Simulation summary

| Formula | Space group | Theory | Remark | Result |
|---|---|---|---|---|
| Hg4TeS3 | P-43m | PET-OMat-S+D3(BJ) (machine-learned potential) | - | Hill shear modulus 13.03 GPa; Young's modulus (Voigt–Reuss–Hill average) 35.96 GPa; highest Gamma-point phonon wavenumber of the calculated cell 244.0 cm⁻¹; mixing energy relative to HgTe and HgS in the F-43m structure 18.85 meV atom⁻¹; polycrystalline Poisson's ratio ν (Hill average) 0.379; longitudinal sound velocity v_l (polycrystalline) 2.976 km/s |
| Pd7Au | Fm-3m | PET-MAD-S 1.6 (machine-learned potential) | - | Hill shear modulus 37.35 GPa; Young's modulus (Voigt–Reuss–Hill average) 104.0 GPa; elastic tensor component C11 186.2 GPa; elastic tensor component C12 148.0 GPa; elastic tensor component C44 58.36 GPa; polycrystalline Poisson's ratio ν (Hill average) 0.392 |
| Cd2SnSe3S | Cm | PET-OMat-S (machine-learned potential) | - | Hill shear modulus 11.77 GPa; Young's modulus (Voigt–Reuss–Hill average) 30.13 GPa; highest Gamma-point phonon wavenumber of the calculated cell 308.6 cm⁻¹; mixing energy relative to Cd2SnSe4 and Cd2SnS4 in the I-42m structure 1.614 meV atom⁻¹; polycrystalline Poisson's ratio ν (Hill average) 0.280; longitudinal sound velocity v_l (polycrystalline) 2.837 km/s |
| MgPdCuSi | F-43m | MACE-MPA-0 (machine-learned potential) | - | Hill shear modulus 7.82 GPa; Young's modulus (Voigt–Reuss–Hill average) 22.92 GPa; elastic tensor component C11 116.4 GPa; elastic tensor component C12 109.2 GPa; elastic tensor component C44 13.10 GPa; polycrystalline Poisson's ratio ν (Hill average) 0.466 |
| PdPtS2 | Pmmm | GGA-PBEsol | - | Hill shear modulus 26.35 GPa; Young's modulus (Voigt–Reuss–Hill average) 74.02 GPa; polycrystalline Poisson's ratio ν (Hill average) 0.405; longitudinal sound velocity v_l (polycrystalline) 4.460 km/s; shear sound speed (polycrystalline) 1.785 km/s; θ_D from the mean sound velocity 228.2 K |
| CaB2SiO6 | R-3 | PET-MAD-S 1.6 (machine-learned potential) | - | Hill shear modulus 82.50 GPa; Young's modulus (Voigt–Reuss–Hill average) 208.8 GPa; elastic tensor component C11 382.6 GPa; elastic tensor component C12 92.41 GPa; elastic tensor component C13 78.76 GPa; elastic tensor component C33 170.3 GPa |
| GaAl3N2P2 | P3m1 | DFT-LDA | - | Hill shear modulus 57.42 GPa; Young's modulus (Voigt–Reuss–Hill average) 148.2 GPa; elastic tensor component C11 190.3 GPa; elastic tensor component C12 72.36 GPa; elastic tensor component C13 73.56 GPa; elastic tensor component C33 248.4 GPa |
| Ga2Al3Sb5 | Imm2 | r²SCAN | - | Hill shear modulus 33.23 GPa; Young's modulus (Voigt–Reuss–Hill average) 82.98 GPa; polycrystalline Poisson's ratio ν (Hill average) 0.248; estimated Vickers hardness (empirical correlation) 5.018 GPa; longitudinal sound velocity v_l (polycrystalline) 4.596 km/s |
| CaAlPO | P6_3mc | PET-MAD-S 1.6+D3(BJ) (machine-learned potential) | - | Hill shear modulus 50.34 GPa; Young's modulus (Voigt–Reuss–Hill average) 126.2 GPa; elastic tensor component C11 160.6 GPa; elastic tensor component C12 55.53 GPa; elastic tensor component C13 52.65 GPa; elastic tensor component C33 128.1 GPa |
| KBiSTe | R3m | PET-OMat-S+D3(BJ) (machine-learned potential) | - | Hill shear modulus 19.08 GPa; Young's modulus (Voigt–Reuss–Hill average) 48.27 GPa; elastic tensor component C11 63.70 GPa; elastic tensor component C12 18.80 GPa; elastic tensor component C13 23.39 GPa; elastic tensor component C33 49.98 GPa |
| Zn2In | Cmcm | HSE | doubtful: the cell is unstable against strain in DFT | Hill shear modulus 17.22 GPa; Young's modulus (Voigt–Reuss–Hill average) 46.86 GPa; polycrystalline Poisson's ratio ν (Hill average) 0.361; longitudinal sound velocity v_l (polycrystalline) 3.306 km/s; shear sound speed (polycrystalline) 1.542 km/s; θ_D from the mean sound velocity 194.5 K |
| NaCdP | P4/nmm | PET-OMAD-S (machine-learned potential) | - | Hill shear modulus 19.43 GPa; Young's modulus (Voigt–Reuss–Hill average) 50.18 GPa; elastic tensor component C11 83.07 GPa; elastic tensor component C12 15.19 GPa; elastic tensor component C13 23.96 GPa; elastic tensor component C33 68.84 GPa |
| SrAgPtSi2 | I-4m2 | SevenNet-l3i5 (machine-learned potential) | - | Hill shear modulus 32.89 GPa; Young's modulus (Voigt–Reuss–Hill average) 88.39 GPa; elastic tensor component C11 138.6 GPa; elastic tensor component C12 52.36 GPa; elastic tensor component C13 82.73 GPa; elastic tensor component C33 143.5 GPa |
| GaAl2PAs2 | I-4m2 | PET-MAD-S 1.6 (machine-learned potential) | - | Hill shear modulus 42.02 GPa; Young's modulus (Voigt–Reuss–Hill average) 104.9 GPa; elastic tensor component C11 133.4 GPa; elastic tensor component C12 24.41 GPa; elastic tensor component C13 50.79 GPa; elastic tensor component C33 106.6 GPa |
| CaIn2PbI3Br3 | P1 | PET-OMat-S (machine-learned potential) | - | Hill shear modulus 5.13 GPa; Young's modulus (Voigt–Reuss–Hill average) 13.73 GPa; highest Gamma-point phonon wavenumber of the calculated cell 163.8 cm⁻¹; mixing energy relative to CaIn2PbBr6 and CaIn2PbI6 in the R3 structure 5.562 meV atom⁻¹; polycrystalline Poisson's ratio ν (Hill average) 0.338; longitudinal sound velocity v_l (polycrystalline) 2.194 km/s |
| Nb4C2SiSn | P-6m2 | PET-OMAD-S (machine-learned potential) | - | Hill shear modulus 88.43 GPa; Young's modulus (Voigt–Reuss–Hill average) 227.1 GPa; elastic tensor component C11 267.2 GPa; elastic tensor component C12 113.3 GPa; elastic tensor component C13 138.0 GPa; elastic tensor component C33 267.5 GPa |